Computed values

r²SCAN predicts that interstitial C at the coincidence interface of Al-terminated θ-CuAl2(001) with Ta-terminated WC-type TaN(0001) (one solute atom per 1.08 nm², matched at 3:15 surface cells, rotated by 15°, TaN strained by 0.1% and -3.7%) (remark: not checked against measurements; an idealized interface, with no sites tried inside the TaN; the fracture surfaces are metastable; may depend strongly on the coverage; the host has moments that may be an artifact; the conductor would break within itself first) has an E_seg^FS, interstitial solute from bulk CuAl₂ to the CuAl₂ fracture surface (negative = bound) of -0.82 eV.